{"compound": "PbHg6Al8Te20", "space_group": "P1, triclinic", "system": "Ag_i", "method": "r2SCAN+rVV10", "Ag binding energy (one added atom) [eV]": -0.03, "change in cell volume induced by one extra silver atom [Å3]": 33.9, "M_tot(host cell + one Ag atom) − M_tot(host cell) [μB]": 0.99}
{"compound": "In4Se5S", "space_group": "I-4m2", "system": "interstitial Ag", "method": "r2SCAN+rVV10", "remark": "may include the filling of a band", "Ag binding energy (one added atom) [eV]": 0.46}